First-principles data

PBEsol run on O₃S₂SeSn₃, two-dimensional (2D) nanosheet finished: mixing enthalpy ΔH_mix with respect to Sn₃Se₄S₂ and Sn₃S₂O₄ in the same 2D structure = 44.48 meV per atom
r2SCAN+D3(BJ) run on Sn3Se2S2O2, sheet finished: mixing enthalpy ΔH_mix with respect to Sn₃Se₄S₂ and Sn₃S₂O₄ in the same 2D structure = 29.02 meV per atom